crystal; system; method; remark; result
amorphous SiO2 with 4.1 OH per nm²; "reaction [C2H3O2]* + WCl5 → Cl* + [C2H3O2]WCl4 at a full inhibitor layer of acetic acid (bound by AcOH + OH* → C2H3O2* + H2O; 3.4 per nm²), 1.45 nm² cell"; r²SCAN+rVV10; "an unconfirmed saddle; one patch of a glass that a learned potential made; the slab has a lower form"; "Bader charge of the reacting Si atom at the transition state 3.28 e; Bader charge of the reacting O atom at the transition state -1.34 e; Bader charge of the reacting W atom at the transition state 2.37 e; Bader charge of the reacting Cl atom at the transition state -0.61 e"
NH2/NH-terminated β-Si3N4(0001) (6.0 NH2/nm², 6.0 NH/nm²); "etch step (*N)2SiF2 + COF2(g) → (*N)SiF3 + *N(COF) (COF2 breaking the Si-N back bond; once the site has reacted with 1 HF; the site also has a dative bond to *NH2), 1.50 nm² slab model"; r²SCAN+rVV10; charges from the smooth valence density; "Bader charge of the reacting Si atom at the transition state 3.16 e; Bader charge of the reacting N atom at the transition state -1.91 e; Bader charge of the reacting C atom at the transition state 2.14 e; Bader charge of the reacting F atom at the transition state -0.66 e"